amorphous GaZnO_x (Ga/Zn = 2/1), O atom (neighbours Ga at 1.83 Å (which has 4 O), Ga at 1.83 Å (3 O), Zn at 1.99 Å (4 O); 3.3 Å from the defect) at an O vacancy (charge +1; the missing O was bonded to 2 Ga and 1 Zn; nearest metals Ga at 1.8 Å, Zn at 1.9 Å, Ga at 2.2 Å, Ga at 2.7 Å and Zn at 3.3 Å) by r²SCAN (remark: not checked against measurements; a learned potential made the glass; this form is never the stable one in HSE06) → Fermi contact coupling A_iso of ¹⁷O -50.4 MHz, principal ¹⁷O hyperfine coupling constant of smallest magnitude -38.7 MHz, ¹⁷O HFC tensor principal value of intermediate magnitude -39.0 MHz, principal ¹⁷O hyperfine coupling constant of largest magnitude -73.7 MHz
amorphous InGaZnO4 with a low mass density of 5.53 g cm⁻³, O atom (neighbours In at 2.05 Å (which has 5 O), In at 2.05 Å (4 O), In at 2.19 Å (6 O); 3.08 Å from the defect) at an O vacancy with one H 2.4 Å away (charge 0; as H on metal; the missing O was bonded to 2 In and 1 Zn; the metals nearest to the vacant site are In at 1.9 Å, In at 2.3 Å, Zn at 2.4 Å, In at 3.2 Å and Zn at 3.3 Å) by r²SCAN (remark: not checked against measurements; a learned potential made the glass; this form is never the stable one in HSE06) → Fermi contact coupling A_iso of ¹⁷O -34.9 MHz, principal ¹⁷O hyperfine coupling constant of smallest magnitude -18.5 MHz, ¹⁷O HFC tensor principal value of intermediate magnitude -19.6 MHz, principal ¹⁷O hyperfine coupling constant of largest magnitude -66.6 MHz